L10 NiFe [P4/mmm], Sn substituting for Ni, 25% Sn by MS-PBEl → density of states N(E) averaged over approximately EF ± 0.4 eV 0.610 states/eV per atom, degree of spin polarisation around EF -41.49 %, total spin magnetic moment of the cell 12.27 μB, max. atomic spin moment ms 2.691 μB
DyAgSb2 [P4/nmm] by PBEsol+SOC → density of states N(E) averaged over approximately EF ± 0.2 eV 1.805 states/eV per atom, max. atomic spin moment ms 4.510 μB, max. abs. orbital moment on a single atom 2.918 μB
LaCu2BiO2Te2 [P4mm] by HSE06 hybrid DFT → computed maximum gap around the Fermi energy 0.684 eV, computed gap between the highest occupied and lowest unoccupied levels 0.684 eV
Pt4PdZn5(110) [P4/mmm], film 8.0 angstroms in thickness by DFT-LDA (remark: doubtful: it includes the strain energy of another functional's geometry) → γ_surf 2.16 J/m2
Ca4S3 [R-3m], (10-11) surface, 10.2 Å film by r2SCAN meta-GGA → γ_surf 1.08 J/m2
SnPt3S5Te3 [P1] by HSEsol → density of states N(E) averaged over approximately EF ± 0.4 eV 0.107 states/eV per atom
MgAl2O4 [I41/amd], Pt incorporated on the Al sublattice, site fraction 1/8 by r2SCAN meta-GGA → computed maximum gap around the Fermi energy 1.481 eV, computed gap between the highest occupied and lowest unoccupied levels 0.873 eV
Zr2Ni2Sn [P42/mnm], neutral Ni vacancy, 40-atom cell, from the pure elements by r²SCAN+rVV10 (remark: doubtful: it includes the strain energy of another functional's geometry) → defect formation energy 1.42 eV